Simulation summary

1. Sn3SeS5 (P3m1), +1.5% biaxial strain in the (0001) plane: PET-MAD-S 1.6+D3(BJ) (machine-learned potential) volume per atom 23.8 A^3/atom
2. Ag1 Al1 Ni2 O4 (I-42m), biaxially strained by +2.4% in the (110) plane: HSE03 theoretical energy gap 1.80 eV
3. Ti3 W2 Zn1 (Cmmm): WC (remark: doubtful: it includes the strain energy of another functional's geometry) formation energy from the elements -0.07 eV/atom
4. Cu3 Si2 (R-3m), strained +1.12% in shear between [0001] and [1-100]: TM theoretical energy gap 0.00 eV
5. I6 Mg2 Pb1 (C2/m): rVV10 volume per atom 37.9 A^3/atom
6. Cs1 O3 Rb1 Sn2 (C2), same cell size and shape as CsKSn2O3: r2SCANh theoretical energy gap 2.20 eV
7. Ag3 F1 O4 S1 (P-43m), [110] axis strained by -3%, remaining dimensions unchanged: SevenNet-l3i5 (machine-learned potential) energy relative to the unstrained structure 2.999 meV atom⁻¹, σ (uniaxial, tension positive) -2.294 GPa
8. RbSnAs (R3m): PBEsol volume per atom 32.9 A^3/atom
9. Lu1 Rb1 Te2 (R-3m): PBEsol volume per atom 34.8 A^3/atom
10. CuAl2-type Ta2Ni (I4/mcm), -3% biaxial strain in the (001) plane: r2SCAN softest optical mode frequency at q = 0 (negative if unstable) 78.53 cm^-1
11. As4 Sn3 (P-43m): HSE06 theoretical energy gap 1.03 eV
12. Co7 Ga1 (Fm-3m): HSE12 (remark: doubtful: the cell isn't fully relaxed) theoretical energy gap 0.00 eV